First-principles data

| Formula | Case | Functional | Remark | Result |
|---|---|---|---|---|
| Si0.5Ge0.5(100)-(2×1), with one Cl on each dimer atom | recoil ejection of Cl from the surface, kick 50° from the outward normal at a random open azimuth to the Cl atom, which has 1 Cl-Ge bond to the surface and is outermost, 1.22 nm² cell at 0 K, one trajectory after a recoil of 5.251 eV | r2SCAN molecular dynamics | - | force on Cl at 16.89 fs (positive back toward the surface) 2.22 eV/Å; force on Cl at 39.75 fs (positive back toward the surface) 0.83 eV/Å; force on Cl at 69.73 fs (positive back toward the surface) 0.05 eV/Å; force on Cl at 102.16 fs (positive back toward the surface) 0.14 eV/Å |
| gas-phase dissociative electron attachment e⁻ + AlMe(iBu) → Al(iBu) + CH3⁻ | - | CCSD(T)//ωB97X-D3(BJ) | not checked against measurements | thermochemical onset at 0 K 1.84 eV |
| reaction Al(N(CH3)2)2(Me-amd)* → Al(N(CH3)2)(Me-amd)* + N(CH3)2* on Al-terminated RuAl(100) | Me-amd: N,N'-dimethylacetamidinate | harmonic transition-state theory on optB88-vdW//rev-vdW-DF2 | the same calculation in rev-vdW-DF2 missed its lab check on barriers | log10 of the rate constant of the forward reaction in s⁻¹ at 200 °C 3.8; log10 of the rate constant of the forward reaction in s⁻¹ at 300 °C 5.6; log10 of the rate constant of the forward reaction in s⁻¹ at 400 °C 6.8; 300 °C reverse rate constant per site at unit coverages, log10(k/s⁻¹) 8.5; log₁₀ of the surface reaction probability per collision from the gas phase at 300 °C 0.0 |
| ZnMe2 adsorbed on hydroxylated wurtzite ZnO(10-10), with 3.0 terminal OH, 3.0 bridging OH and 3.0 H2O per nm² | coverage 0.75 × 10¹⁴ cm⁻², molecular state | RPBE-D3//r2SCAN+rVV10 | not checked against measurements | adsorption energy (negative if bound) -0.52 eV |
| bare, unpassivated (001) surface of the monoclinic polymorph of HfO2 | - | PBEsol ΔSCF on r2SCAN+rVV10 geometries | its lab check passed, but had no case like this; the surface is metastable, as it has a lower form | binding energy Eb of the 1s level of interior oxygen approximately 5 Å deep (with respect to the vacuum level, aligned to one measured peak) 536.18 eV |
| am-InGaZnO4 | Ga atom (bonded to 4 O; to 5 O without the defect; 2.51 Å from the defect) at interstitial H (charge -1; as a hydroxyl; nearest metals Zn at 2.4 Å, Ga at 2.5 Å, Ga at 2.5 Å, In at 2.7 Å and Zn at 3.2 Å) | DFT-r2SCAN | such values missed their lab check; a learned potential made the glass; metals trap two of the electrons, and in HSE06 such forms are almost never as stable as charge +1; includes a lasting rearrangement of the glass | ⁷¹Ga quadrupolar coupling constant C_Q 7.8 MHz; electric field gradient asymmetry parameter 0.34 |
| gas-phase dissociative ionization e⁻ + ZrCpCl → ZrCl⁺ + Cp + 2 e⁻ | - | r2SCAN-D4//ωB97X-D3(BJ) | not checked against measurements | thermochemical onset at 0 K 11.42 eV |
| isolated neutral Rb–Mo atom pair | lowest-energy spin-unrestricted solution found | scalar-relativistic r2SCAN | - | ⟨S^2⟩ at 0.8 Å separation 0.77; ⟨S^2⟩ at 0.9 Å separation 0.75; ⟨S^2⟩ at 1 Å separation 3.75; ⟨S^2⟩ at 1.1 Å separation 3.76; ⟨S^2⟩ at 1.2 Å separation 3.76; ⟨S^2⟩ at 1.3 Å separation 3.76 |
| substitutional Cl on the O site in amorphous Ga-Zn-O (Ga:Zn = 2:1) | relative to half a molecule each of Cl2 and O2, electron chemical potential at the CBM, O site originally bonded to Ga at 1.84, 1.86 and 1.87 Å | HISS | a learned potential made the glass; not checked against measurements; one site in one model | energy of formation for charge state +1 4.30 eV |
| isolated neutral Ne–Tl atom pair | lowest electronic state found, relative to the separated-atom limit | scalar-relativistic PBE0 | not checked against measurements; lacks spin-orbit coupling, which matters here | interaction energy at a separation of 0.9 Å 162.1 eV; interaction energy at a separation of 1 Å 105.2 eV; interaction energy at a separation of 1.1 Å 68.93 eV; interaction energy at a separation of 1.2 Å 44.50 eV; interaction energy at a separation of 1.3 Å 28.86 eV; interaction energy at a separation of 1.4 Å 18.86 eV |
| reaction SiCl(NCO)(g) + e⁻ → SiCl⁻(g) + NCO(g) | - | r2SCAN-D4//ωB97X-D3(BJ) | not checked against measurements | thermochemical onset at 0 K 3.25 eV |
| gas-phase EI fragmentation BH3(NH3) + e⁻ → [BH2(NH3)]⁺ + H + 2e⁻ | - | PBE0-D3(BJ)//ωB97X-D3(BJ) | not checked against measurements | thermochemical onset at 0 K 9.92 eV |